Crystal & Space group & Method & Remark & Energy of mixing from Bi2GeO5 and Sb2GeO5 in the Cmc21 structure [meV/atom] \\
\hline
BiSb3Ge2O10 & P1, no. 1 & DFT-HSE06 & doubtful: it includes the strain energy of another functional's geometry & -7.217 \\
BiSbGeO5 & Cm, no. 8 & DFT-PBEsol & - & 4.620 \\